Computed values

Calculations on NbSeBr in P$\bar{1}$, no. 2 with DFT-HSE06 yield a theoretical band gap of 0.69 eV.
With DFT-HSE06, we obtain for the lead sulfide PbS in R3, no. 146 a theoretical band gap of 1.34 eV. Experiment gives PbS (Fm-3m) a band gap of 0.4 eV (298 K).
With DFT-r2SCAN, we obtain for the calcium titanium oxide CaTi$_2$O$_5$ in Cmcm, no. 63 a theoretical band gap of 3.19 eV.
Calculations on the rubidium cadmium oxide Rb$_2$CdO$_2$ in Pbcn, no. 60 with DD-r2SCANH with spin-orbit coupling yield a theoretical band gap of 3.96 eV.
With DFT-HSE06, we obtain for Zr$_3$Se$_2$S$_4$ in P3m1, no. 156 a theoretical band gap of 1.27 eV.
With DFT-PBEsol, we obtain for the potassium lead oxide K$_4$PbO$_3$ in Cc, no. 9 a theoretical band gap of 2.29 eV.
With optB86b-vdW, we obtain for the potassium gold selenide KAuSe$_2$ in P4/mbm, no. 127 a theoretical band gap of 0.74 eV.
Calculations on ThSbSe in P4/nmm, no. 129 with HSEsol yield a theoretical band gap of 0.00 eV.
With DFT-HSE06, we obtain for Y7ScO12 in Pa-3 a theoretical band gap of 5.44 eV.
With DFT-PBE, we obtain for MnNi3H in Pm-3m a theoretical band gap of 0.00 eV.
Calculations on the lutetium silver fluoride LuAgF$_4$ in I4/mcm, no. 140 with HSE06 with spin-orbit coupling yield a theoretical band gap of 4.15 eV.
With DFT-HSE06, we obtain for the lithium lutetium iodide Li$_3$LuI$_6$ in P$\bar{3}$1m, no. 162 a theoretical band gap of 4.35 eV.
With DFT-HSE06, we obtain for Ge(SO$_4$)(TeO$_3$) in P3, no. 143 a theoretical band gap of 5.27 eV.
With DFT-HSE06, we obtain for Mn2SeS in R-3m a theoretical band gap of 2.58 eV.
With DFT-HSE06, we obtain for Li$_2$WO$_4$-IV a theoretical band gap of 5.27 eV. Experimentally, Li2WO4 (R-3) has an optical gap of 4.1 eV (direct-transition Tauc fit, Kubelka-Munk Tauc plot).
With DFT-HSE06, we obtain for RbTe in P-62m a theoretical band gap of 1.24 eV.
With DFT-HSE06, we obtain for the thallium silver magnesium fluoride TlAgMg$_2$F$_6$ in Fm$\bar{3}$m, no. 225 a theoretical band gap of 4.00 eV.
With r2SCANh, we obtain for Mg$_2$SiS$_4$ in I$\bar{4}$2m, no. 121 a theoretical band gap of 4.76 eV.
With DFT-r2SCAN, we obtain for LaNi4PdSb3 in Cmcm (no spin) a theoretical band gap of 0.00 eV.
Calculations on EuMgPBr in P6$_3$mc, no. 186 with r2SCAN+rVV10 yield a theoretical band gap of 0.32 eV.
With DFT-HSE06, we obtain for NbAgSe2 in P63/mmc, #194 a theoretical band gap of 0.36 eV.
With DFT-PBEsol, we obtain for LaScNi4 in F-43m a theoretical band gap of 0.00 eV.
With r2SCANh, we obtain for the lithium cadmium titanium oxide Li$_2$CdTiO$_4$ in I$\bar{4}$2m, no. 121 a theoretical band gap of 4.37 eV.
With DFT-HSE06, we obtain for the sodium lutetium cadmium telluride NaLuCdTe$_3$ in R3m, no. 160 a theoretical band gap of 1.98 eV.
With DFT-r2SCAN, we obtain for InNdLi2 in Fm-3m, #225 (remark: 4f levels left out) a theoretical band gap of 0.00 eV.
With r2SCAN+rVV10, we obtain for Tl2PoSe4 in I-42d a theoretical band gap of 0.41 eV.
Calculations on the potassium magnesium nitride KMgN in P4/nmm, no. 129 with DFT-HSE06 yield a theoretical band gap of 2.50 eV.
Calculations on TaNF in P2$_1$/c, no. 14 with DFT-r2SCAN yield a theoretical band gap of 0.00 eV.
Calculations on InSeBr in R3m, no. 160 (start: r²SCAN) with GW (G0W0@r2SCAN) yield a theoretical band gap of 2.81 eV.
With DFT-HSE06, we obtain for the gallium tin selenide Ga$_2$SnSe$_3$ in P3m1, no. 156 a theoretical band gap of 1.47 eV.
Calculations on the barium lead titanium oxide BaPbTi$_2$O$_6$ in P4mm, no. 99 with DFT-HSE06 yield a theoretical band gap of 2.83 eV.
With DFT-HSE06, we obtain for LiYSe2 in R-3m a theoretical band gap of 2.32 eV.